Calculated properties

* Mn3AlC (Pm-3m), no spin: r2SCAN shear modulus G 73 GPa, modulus of elasticity 200 GPa
* BeZrB (P6₃/mmc): r2SCAN shear modulus G 157 GPa, modulus of elasticity 364 GPa
* TiSnSb (Fddd): r2SCAN shear modulus G 33 GPa, modulus of elasticity 89 GPa
* Ca4Cu3Zn2P5 (P63/mmc): r2SCAN shear modulus G 55 GPa, modulus of elasticity 134 GPa
* HgMo₃ (Pm3̄n): r2SCAN shear modulus G 59 GPa, modulus of elasticity 164 GPa
* MnBePbO₄ (Pnma): r2SCAN+U shear modulus G 64 GPa, modulus of elasticity 161 GPa
* half-Heusler yttrium palladium bismuthide: r2SCAN+rVV10 shear modulus G 44 GPa, modulus of elasticity 113 GPa
* Zr2RuPd (Fm-3m): PBE shear modulus G 30 GPa, modulus of elasticity 85 GPa